DFT results

Hf₄Ni₃ [P6/mmm, No. 191] was studied in MACE-MPA-0 (machine-learned potential), where its formation enthalpy equals -0.3 eV atom⁻¹.